Computed values

Compound & Symmetry & Theory & Formation energy [eV/atom] \\
\hline
Hf$_2$ZrSnO$_8$ & Pmm2 & SevenNet-0 (machine-learned potential) & -3.0 \\
ordered Sc$_{0.5}$Al$_{0.5}$N & P4/mmm & PET-OMat-S (machine-learned potential) & -1.4 \\
Cr$_6$Co$_6$B & Fd$\bar{3}$m & DFT-PBE & 0.1 \\
Cu$_2$ZnPbO$_4$ & P$\bar{3}$m1 & DFT-PBEsol & -0.7 \\